Calculated properties

Q: What does HSE06 give for a (100) slab of ordered InP₀.₅As₀.₅ (Pmn2₁, no. 31) (6.3 Å film)?
A: The computed VBM–CBM gap is 1.1 eV.